When wurtzite-structure Al0.75Sc0.25N with 6.25% cation-site occupancy by silicon and 2.08% charge-compensating metal-site vacancies (stress-free, one quasi-random Al32Sc12Si3N48 cell, single domain) is calculated with LDA (remark: not checked against measurements), the elastic stiffness coefficient c11 (Voigt notation) is 318 GPa, the elastic stiffness coefficient c12 (Voigt notation) is 150 GPa, the elastic stiffness coefficient c13 (Voigt notation) is 124 GPa, the elastic stiffness coefficient c33 (Voigt notation) is 223 GPa and the elastic stiffness coefficient c44 (Voigt notation) is 97 GPa. When polar orthorhombic (Pca21) ZrO2 with Ce on 12.5% of the cation sites ((111) film at +2% biaxial strain, one quasi-random Zr28Ce4O64 cell, single domain, axis 1 the long one and 3 along the polarization as counted from fluorite) is calculated with PBEsol (remark: not checked against measurements), the elastic stiffness coefficient c11 (Voigt notation) is 275 GPa, the elastic stiffness coefficient c22 (Voigt notation) is 349 GPa, the elastic stiffness coefficient c33 (Voigt notation) is 349 GPa, the elastic stiffness coefficient c23 (Voigt notation) is 119 GPa, the elastic stiffness coefficient c13 (Voigt notation) is 87 GPa and the elastic stiffness coefficient c12 (Voigt notation) is 106 GPa. When wurtzite-structure GaN with 33.3% of its cation sites occupied by Sb (stress-free, one quasi-random Ga32Sb16N48 cell, single domain) is calculated with r2SCAN (remark: not checked against measurements), the elastic stiffness coefficient c11 (Voigt notation) is 216 GPa, the elastic stiffness coefficient c12 (Voigt notation) is 90 GPa, the elastic stiffness coefficient c13 (Voigt notation) is 60 GPa, the elastic stiffness coefficient c33 (Voigt notation) is 173 GPa and the elastic stiffness coefficient c44 (Voigt notation) is 45 GPa. When Cr-doped polar orthorhombic HfO2 (Pca2₁) with Cr on 12.5% of cation sites and charge-compensating vacancies on 3.12% of O sites (stress-free, one quasi-random Hf28Cr4O62 cell, single domain, axis 1 the long one and 3 along the polarization as counted from fluorite) is calculated with HSE06 (remark: not checked against measurements), the elastic stiffness coefficient c11 (Voigt notation) is 345 GPa, the elastic stiffness coefficient c22 (Voigt notation) is 387 GPa, the elastic stiffness coefficient c33 (Voigt notation) is 394 GPa, the elastic stiffness coefficient c23 (Voigt notation) is 133 GPa, the elastic stiffness coefficient c13 (Voigt notation) is 103 GPa and the elastic stiffness coefficient c12 (Voigt notation) is 137 GPa. When wurtzite-structure GaN with 33.3% of its cation sites occupied by Sc ((0001) film at -3% biaxial strain, one quasi-random Ga32Sc16N48 cell, single domain) is calculated with r2SCAN+rVV10 (remark: not checked against measurements), the elastic stiffness coefficient c11 (Voigt notation) is 312 GPa, the elastic stiffness coefficient c12 (Voigt notation) is 164 GPa, the elastic stiffness coefficient c13 (Voigt notation) is 136 GPa, the elastic stiffness coefficient c33 (Voigt notation) is 311 GPa and the elastic stiffness coefficient c44 (Voigt notation) is 60 GPa. When wurtzite-structure GaN with 8.33% of its cation sites occupied by Gd ((0001) film at +2% biaxial strain, one quasi-random Ga44Gd4N48 cell, single domain) is calculated with PBEsol (remark: not checked against measurements), the elastic stiffness coefficient c11 (Voigt notation) is 275 GPa, the elastic stiffness coefficient c12 (Voigt notation) is 103 GPa, the elastic stiffness coefficient c13 (Voigt notation) is 93 GPa, the elastic stiffness coefficient c33 (Voigt notation) is 287 GPa and the elastic stiffness coefficient c44 (Voigt notation) is 85 GPa. We ran LDA on polar orthorhombic (Pca21) ZrO2 with Ba on 3.12% of the cation sites and compensating vacancies on 1.56% of the O sites ((111) film at +1% biaxial strain, one quasi-random Zr31BaO63 cell, single domain, axis 1 the long one and 3 along the polarization as counted from fluorite) (remark: not checked against measurements) and found that its elastic stiffness coefficient c11 (Voigt notation) is 358 GPa, its elastic stiffness coefficient c22 (Voigt notation) is 352 GPa, its elastic stiffness coefficient c33 (Voigt notation) is 350 GPa, its elastic stiffness coefficient c23 (Voigt notation) is 117 GPa, its elastic stiffness coefficient c13 (Voigt notation) is 112 GPa and its elastic stiffness coefficient c12 (Voigt notation) is 139 GPa. When anion-doped polar o-ZrO2 with 3.12% of the anion sites occupied by N and 1.56% of the O sites vacant as charge compensation ((001) film at +2% biaxial strain, Zr32O61N2 cell, single domain, axis 1 the long one and 3 along the polarization as counted from fluorite) is calculated with PBEsol (remark: not checked against measurements), the elastic stiffness coefficient c11 (Voigt notation) is 267 GPa, the elastic stiffness coefficient c22 (Voigt notation) is 347 GPa, the elastic stiffness coefficient c33 (Voigt notation) is 341 GPa, the elastic stiffness coefficient c23 (Voigt notation) is 111 GPa, the elastic stiffness coefficient c13 (Voigt notation) is 82 GPa and the elastic stiffness coefficient c12 (Voigt notation) is 86 GPa. When wurtzite-structure Al0.67Sc0.33N with 8.33% of its cation sites occupied by B ((0001) film at 0% biaxial strain, one quasi-random Al28Sc16B4N48 cell, single domain) is calculated with r2SCAN (remark: not checked against measurements), the elastic stiffness coefficient c11 (Voigt notation) is 302 GPa, the elastic stiffness coefficient c12 (Voigt notation) is 149 GPa, the elastic stiffness coefficient c13 (Voigt notation) is 122 GPa, the elastic stiffness coefficient c33 (Voigt notation) is 197 GPa and the elastic stiffness coefficient c44 (Voigt notation) is 98 GPa. When wurtzite GaN doped with Ca on 12.5% of cation sites and charge-compensated by vacancies on 4.17% of the N sites (stress-free, one quasi-random Ga42Ca6N46 cell, single domain) is calculated with r2SCAN+rVV10 (remark: not checked against measurements; the gap is narrow, which makes responses unsure), the elastic stiffness coefficient c11 (Voigt notation) is 259 GPa, the elastic stiffness coefficient c12 (Voigt notation) is 114 GPa, the elastic stiffness coefficient c13 (Voigt notation) is 93 GPa, the elastic stiffness coefficient c33 (Voigt notation) is 281 GPa and the elastic stiffness coefficient c44 (Voigt notation) is 75 GPa. When (Ca, Hf)-codoped w-AlN with Ca on 25% and Hf on 25% of cation sites (stress-free, one quasi-random Al24Ca12Hf12N48 cell, single domain) is calculated with r2SCAN (remark: not checked against measurements), the elastic stiffness coefficient c11 (Voigt notation) is 230 GPa, the elastic stiffness coefficient c12 (Voigt notation) is 129 GPa, the elastic stiffness coefficient c13 (Voigt notation) is 108 GPa, the elastic stiffness coefficient c33 (Voigt notation) is 156 GPa and the elastic stiffness coefficient c44 (Voigt notation) is 77 GPa. We ran r2SCAN on Be/O co-substituted wurtzite Al0.75Sc0.25N (8.33% of cation sites Be, 8.33% of anion sites O) (stress-free, one quasi-random Al32Sc12Be4N44O4 cell, single domain) (remark: not checked against measurements) and found that its elastic stiffness coefficient c11 (Voigt notation) is 298 GPa, its elastic stiffness coefficient c12 (Voigt notation) is 128 GPa, its elastic stiffness coefficient c13 (Voigt notation) is 116 GPa, its elastic stiffness coefficient c33 (Voigt notation) is 235 GPa and its elastic stiffness coefficient c44 (Voigt notation) is 101 GPa.